orthorhombic zirconium diphosphide(1 0 2) slab (Pnma, orthorhombic) by r2SCAN+rVV10 -> work function 4.54 eV
orthorhombic niobium dioxide bromide(0 1 0) slab (Ama2, orthorhombic) by r2SCAN+rVV10 -> semilocal ionisation energy 7.42 eV, semilocal electron affinity 5.52 eV